a shorted capacitor of polar (Pca21) Hf0.5Zr0.5O2 (001) between HfN(110) electrodes, 8 cation planes thick, ordered alloy, rock-salt HfN strained to fit the film, abrupt single-domain model, polarization counted from cubic fluorite by PBEsol on r2SCAN+rVV10 geometries (remark: the same calculation in HSE06 missed its lab check; the electrode is strained by up to 5.1%; a band edge may be pinned at the Fermi level; electrons in the film probably pin an interface's barrier) -> electron Schottky barrier height with polarization pointing away from the interface 0.75 eV, n-type Schottky barrier with polarisation pointing towards the interface 0.20 eV, φBp at the interface where P points from the electrode into the film 3.26 eV, p-type SBH (polarization into the interface) 3.81 eV
tetragonal-phase (P4mm) PbTiO3(001) with SrO-terminated SrRuO3(001) top and bottom contacts shorted together, 17 cation planes thick, ending in TiO2, cubic perovskite SrRuO3 strained to fit the film, abrupt single-domain model, with Nb in place of all the outermost cations at its top interface, polarized away from the top interface, reached by spontaneous reversal from the opposite polarity by r2SCAN+rVV10 (remark: the same calculation in HSE06 missed its lab check; sensitive to the k-mesh; carriers spilled into the film in r2SCAN+rVV10, so barriers and fields reflect a pinned band edge, not the interface; electrons in the film probably pin an interface's barrier) -> electron Schottky barrier height with polarization pointing away from the interface 0.30 eV, n-type Schottky barrier with polarisation pointing towards the interface -0.31 eV, φBp at the interface where P points from the electrode into the film 1.70 eV, p-type SBH (polarization into the interface) 2.32 eV
(001)-oriented polar orthorhombic Hf0.5Zr0.5O2 (space group Pca2_1) between short-circuited titanium-terminated TiN(111) electrodes, 8 cation planes thick, ordered alloy, rock-salt TiN strained to fit the film, abrupt single-domain model, polarization counted from cubic fluorite, with Sc in place of all the outermost cations and 1/2 O removed for each outermost cation at its top interface, polarized away from the top interface by LDA on r2SCAN+rVV10 geometries (remark: the same calculation in HSE06 missed its lab check; the film became distorted at an interface) -> electron Schottky barrier height with polarization pointing away from the interface 1.72 eV, n-type Schottky barrier with polarisation pointing towards the interface 0.26 eV, φBp at the interface where P points from the electrode into the film 2.25 eV, p-type SBH (polarization into the interface) 3.71 eV
wurtzite-phase Al0.67Sc0.33N(0001) layer between two molybdenum (110) contacts held at the same potential, 8 cation planes thick, ordered alloy with zigzag chains of the rarer cation, bcc Mo strained to fit the film, abrupt single-domain model, with 1/3 H added for each outermost cation at its top interface, polarized away from the top interface by RPBE on r2SCAN+rVV10 geometries (remark: the same calculation in HSE06 missed its lab check) -> electron Schottky barrier height with polarization pointing away from the interface 0.95 eV, n-type Schottky barrier with polarisation pointing towards the interface 1.25 eV, φBp at the interface where P points from the electrode into the film 2.01 eV, p-type SBH (polarization into the interface) 1.71 eV
shorted capacitor of polar (Pca21) Hf0.5Zr0.5O2 (001) on Ti-ended TiN(111) and under Ta(110), 8 cation planes thick, ordered alloy, rock-salt TiN and bcc Ta strained to fit the film, abrupt single-domain model, polarization counted from cubic fluorite, polarized away from the top interface by TASK on r2SCAN+rVV10 geometries (remark: the same calculation in HSE06 missed its lab check; the film became distorted at an interface) -> electron Schottky barrier height with polarization pointing away from the interface 1.26 eV, n-type Schottky barrier with polarisation pointing towards the interface 0.52 eV, φBp at the interface where P points from the electrode into the film 4.04 eV, p-type SBH (polarization into the interface) 4.78 eV
shorted metal-ferroelectric-metal structure of Pca2_1 Hf0.5Zr0.5O2(001) with Mo(110) as top and bottom electrodes, 8 cation planes thick, ordered alloy, bcc Mo strained to fit the film, abrupt single-domain model, polarization counted from cubic fluorite, with Mo in place of all the outermost cations and 1 O added for each outermost cation at its top interface, polarized toward the top interface by HSE06 band edges on the r2SCAN+rVV10 line-up (remark: this method missed its lab check) -> electron Schottky barrier height with polarization pointing away from the interface 2.07 eV, n-type Schottky barrier with polarisation pointing towards the interface 2.78 eV, φBp at the interface where P points from the electrode into the film 3.72 eV, p-type SBH (polarization into the interface) 3.01 eV
a shorted capacitor of polar (Pca21) ZrO2 (001) between Ni-ended NiSi2(001) electrodes, 8 cation planes thick, fluorite-type NiSi2 strained to fit the film, abrupt single-domain model, polarization counted from cubic fluorite by RPBE on r2SCAN+rVV10 geometries (remark: the same calculation in HSE06 missed its lab check; the electrode is strained by up to 5.8%) -> n-type Schottky barrier with polarisation pointing towards the interface 2.52 eV, p-type SBH (polarization into the interface) 1.39 eV
slab of Pca2_1 Hf0.5Zr0.5O2(111) in contact on both sides with the (111) surface of short-circuited iridium electrodes, 6 cation planes thick, ordered alloy, fcc Ir strained to fit the film, abrupt single-domain model, polarization counted from cubic fluorite, with 1/2 O added and 1/2 H added for each outermost cation at its top interface, polarized toward the top interface by PBEsol with a finer k-mesh on r2SCAN+rVV10 geometries (remark: the same calculation in HSE06 missed its lab check) -> electron Schottky barrier height with polarization pointing away from the interface 1.93 eV, n-type Schottky barrier with polarisation pointing towards the interface 2.56 eV, φBp at the interface where P points from the electrode into the film 2.09 eV, p-type SBH (polarization into the interface) 1.47 eV
wurtzite-phase Al0.67Sc0.33N(0001) layer between two platinum (111) contacts held at the same potential, 8 cation planes thick, ordered alloy with zigzag chains of the rarer cation, fcc Pt strained to fit the film, abrupt single-domain model, with Ga in place of all the outermost cations at its top interface, polarized away from the top interface by HSE06 band edges on the r2SCAN+rVV10 line-up (remark: this method missed its lab check) -> electron Schottky barrier height with polarization pointing away from the interface 1.97 eV, n-type Schottky barrier with polarisation pointing towards the interface 2.55 eV, φBp at the interface where P points from the electrode into the film 2.30 eV, p-type SBH (polarization into the interface) 1.71 eV
slab of Pca2_1 Hf0.5Zr0.5O2(111) in contact on both sides with the (111) surface of short-circuited rhodium electrodes, 6 cation planes thick, ordered alloy, fcc Rh strained to fit the film, abrupt single-domain model, polarization counted from cubic fluorite, with 1/2 O added for each outermost cation at its top interface, polarized away from the top interface by PBEsol with a finer k-mesh on r2SCAN+rVV10 geometries (remark: the same calculation in HSE06 missed its lab check) -> electron Schottky barrier height with polarization pointing away from the interface 2.30 eV, n-type Schottky barrier with polarisation pointing towards the interface 1.94 eV, φBp at the interface where P points from the electrode into the film 1.70 eV, p-type SBH (polarization into the interface) 2.06 eV
a shorted capacitor of polar (Pca21) ZrO2 (111) between Ru(0001) electrodes, 6 cation planes thick, hcp Ru strained to fit the film, abrupt single-domain model, polarization counted from cubic fluorite, with 1/2 F added for each outermost cation at its top interface, polarized toward the top interface by TASK on r2SCAN+rVV10 geometries (remark: the same calculation in HSE06 missed its lab check; rough, as the potential in the film isn't linear; the film became distorted at an interface) -> electron Schottky barrier height with polarization pointing away from the interface 2.09 eV, n-type Schottky barrier with polarisation pointing towards the interface 2.33 eV, φBp at the interface where P points from the electrode into the film 3.09 eV, p-type SBH (polarization into the interface) 2.85 eV
short-circuited Pd/PbZr0.5Ti0.5O3/Pd heterostructure (tetragonal P4mm film, all layers (001)-oriented), 16 cation planes thick, ending in (Zr,Ti)O2 below and PbO above, ordered alloy, fcc Pd strained to fit the film, single domain, polarized toward the top interface by LDA on r2SCAN+rVV10 geometries (remark: the same calculation in HSE06 missed its lab check; sensitive to the k-mesh; sensitive to spin) -> electron Schottky barrier height with polarization pointing away from the interface 1.49 eV, n-type Schottky barrier with polarisation pointing towards the interface 1.73 eV, φBp at the interface where P points from the electrode into the film 0.85 eV, p-type SBH (polarization into the interface) 0.61 eV
short-circuited Rh/KNbO3/Rh heterostructure (tetragonal P4mm film, all layers (001)-oriented), 16 cation planes thick, ending in NbO2 below and KO above, fcc Rh strained to fit the film, abrupt single-domain model, polarized toward the top interface, reached by spontaneous reversal from the opposite polarity by PBEsol with a finer k-mesh on r2SCAN+rVV10 geometries (remark: the same calculation in HSE06 missed its lab check; a band edge is near the Fermi level in r2SCAN+rVV10, so carriers may spill into the film) -> electron Schottky barrier height with polarization pointing away from the interface 0.08 eV, n-type Schottky barrier with polarisation pointing towards the interface 0.01 eV, φBp at the interface where P points from the electrode into the film 1.47 eV, p-type SBH (polarization into the interface) 1.54 eV
(001)-oriented polar orthorhombic Hf0.5Zr0.5O2 (space group Pca2_1) between short-circuited oxygen-terminated IrO2(100) electrodes, 8 cation planes thick, ordered alloy, rutile IrO2 strained to fit the film, abrupt single-domain model, polarization counted from cubic fluorite, with 1 O removed for each outermost cation at its top interface, polarized toward the top interface by LDA on r2SCAN+rVV10 geometries (remark: the same calculation in HSE06 missed its lab check; some inner layers became tetragonal or distorted; an electrode reconstructed) -> electron Schottky barrier height with polarization pointing away from the interface 3.06 eV, n-type Schottky barrier with polarisation pointing towards the interface 1.31 eV, φBp at the interface where P points from the electrode into the film 0.93 eV, p-type SBH (polarization into the interface) 2.67 eV
a shorted capacitor of monoclinic (P21/c) HfO2 (001) between Ir(110) electrodes, 8 cation planes thick, clamped to the polar phase's lattice, twofold axis a along the polar phase's long axis, fcc Ir strained to fit the film, abrupt single-domain model by PBEsol with a finer k-mesh on r2SCAN+rVV10 geometries (remark: the same calculation in HSE06 missed its lab check) -> n-type Schottky barrier height ΦBn (mean of the two interfaces) 1.77 eV, valence band offset to the electrode Fermi level, averaged over both interfaces 2.29 eV
a shorted capacitor of polar (Pca21) HfO2 (111) between Ru(0001) electrodes, 6 cation planes thick, hcp Ru strained to fit the film, abrupt single-domain model, polarization counted from cubic fluorite, with 1/2 O added and 1/2 H added for each outermost cation at its top interface, polarized toward the top interface by HSE06 band edges on the r2SCAN+rVV10 line-up (remark: this method missed its lab check) -> electron Schottky barrier height with polarization pointing away from the interface 2.58 eV, n-type Schottky barrier with polarisation pointing towards the interface 2.81 eV, φBp at the interface where P points from the electrode into the film 3.56 eV, p-type SBH (polarization into the interface) 3.33 eV
short-circuited Ru/wz-AlN/Ru heterostructure with all layers (0001)-oriented, 8 cation planes thick, hcp Ru strained to fit the film, abrupt single-domain model, with 1/3 N added for each outermost cation at its top interface, polarized away from the top interface by PBEsol on r2SCAN+rVV10 geometries (remark: the same calculation in HSE06 missed its lab check) -> electron Schottky barrier height with polarization pointing away from the interface 2.04 eV, n-type Schottky barrier with polarisation pointing towards the interface 2.71 eV, φBp at the interface where P points from the electrode into the film 2.21 eV, p-type SBH (polarization into the interface) 1.53 eV